Computed values

MgHgS2 (R3m); r2SCAN+SOC (remark: The undoped crystal's own electrons and holes change the coefficient by 10 μV/K or more up to 10¹⁸ per cm³ at 900 K, and the second set's often at heavier doping and lower temperature too. Those values hang on the gap, and on giving electrons and holes the same relaxation time. r2SCAN usually makes a gap too narrow. HSE06 gives these bands a gap of 1.68 eV); σ_aa/τ at zero doping and T = 600 K: 0.00015 ×10¹⁸ per Ω m s; σ_aa/τ at zero doping and T = 900 K: 0.0096 ×10¹⁸ per Ω m s; intrinsic c-axis conductivity per unit relaxation time (σ_c/τ) at T = 600 K: 9.1e-05 ×10¹⁸ per Ω m s; intrinsic c-axis conductivity per unit relaxation time (σ_c/τ) at T = 900 K: 0.0058 ×10¹⁸ per Ω m s
In4As3P (Pmm2); r2SCAN+rVV10; phonon cutoff frequency: 325 cm⁻¹; highest longitudinal-optic mode frequency at the Brillouin zone centre: 322 cm⁻¹; DOS-weighted average phonon frequency ω_av: 162 cm⁻¹; Debye temperature from the first moment of the phonon density of states: 310 K; largest phonon band gap: 66 cm⁻¹; zero-point energy: 30.1 meV/atom
ErSCl (Pmmn), holes; HSE06; largest ratio of power factor to scattering time at 300 K: 14 ×10¹⁰ W/(m K² s); largest ratio of power factor to scattering time at 600 K: 31 ×10¹⁰ W/(m K² s); largest ratio of power factor to scattering time at 900 K: 48 ×10¹⁰ W/(m K² s)
triclinic Li2C2N8·2H2O (P-1, triclinic), temp. 300 K; r2SCAN+rVV10; phonon frequency below which 50% of the heat is carried: 63 cm⁻¹; phonon frequency below which 90% of the heat is carried: 140 cm⁻¹
TiAs (P63/mmc); r2SCAN; a-axis plasma energy: 2.8 eV; c-axis plasma frequency: 2.1 eV
monoclinic RhMn4S8 (C2/m, monoclinic), temp. 600 K; r2SCAN; lattice thermal conductivity (k_L): 2.6 W m⁻¹ K⁻¹; isotopically pure lattice thermal conductivity: 2.7 W m⁻¹ K⁻¹; phonon thermal conductivity for a grain size of 100 nm: 2.1 W m⁻¹ K⁻¹; lattice thermal diffusivity α_L: 1.2 mm²/s; isochoric heat capacity Cv: 2.30 MJ/(m³ K); anharmonic phonon line width in % of frequency (heat-capacity-weighted average): 2.9
monoclinic PdAg3F7 (Cm, monoclinic); r2SCAN; phonon frequency ω of the mode with the highest Raman intensity: 451 cm⁻¹; area percentage of the strongest Raman peak: 55; scattering efficiency of the strongest Raman line: 160000 ×10⁻⁹ per cm per sr; Raman efficiency summed over all modes: 300000 ×10⁻⁹ per cm per sr; mean ε_∞: 6.32
tetragonal CdAg2GeO4 (I-4, tetragonal), hole carriers; HSE06+SOC; S at carrier concentration 1e+18 cm⁻³ and T = 600 K: 621 uV/K; S at carrier concentration 1e+19 cm⁻³ and T = 600 K: 425 uV/K; S at carrier concentration 1e+20 cm⁻³ and T = 600 K: 233 uV/K; S at carrier concentration 1e+21 cm⁻³ and T = 600 K: 84 uV/K
C14H16N14Zn (C2/m); r2SCAN+rVV10 (remark: without LO-TO splitting); highest phonon wavenumber at q = 0 (without LO–TO splitting): 3273 cm⁻¹
cubic AuBa2As (Fm-3m, cubic); HSE06; ε_∞: 15.2; refractive index n: 3.89; optical birefringence: 0.000; below-bandgap Fresnel reflectance: 0.350; electronic polarizability volume: 24.4 Å³ per formula unit
monoclinic SnInF3 (Cm, monoclinic); r2SCAN+rVV10 and r2SCAN (remark: signs depend on the cell's orientation); piezoelectric coefficient e11: 0.62 C m⁻²; piezoelectric coefficient e12: 0.44 C m⁻²; piezoelectric coefficient e13: -0.39 C m⁻²; piezoelectric coefficient e15: 0.39 C m⁻²; piezoelectric coefficient e24: 0.56 C m⁻²; piezoelectric coefficient e26: 0.23 C m⁻²
NbFeP (Pnma), electrons; r2SCAN+SOC (remark: The undoped crystal's own electrons and holes change the coefficient by 10 μV/K or more up to 10²¹ per cm³ at 300 K, up to 10²¹ at 600 K and up to 10²¹ at 900 K, and the second set's often at heavier doping and lower temperature too. Those values, of which some even have their sign reversed, hang on the overlap, and on giving electrons and holes the same relaxation time. r2SCAN can close a real gap); largest ratio of power factor to scattering time at 300 K: 0.10 ×10¹⁰ W/(m K² s); largest ratio of power factor to scattering time at 600 K: 0.082 ×10¹⁰ W/(m K² s); largest ratio of power factor to scattering time at 900 K: 0.028 ×10¹⁰ W/(m K² s)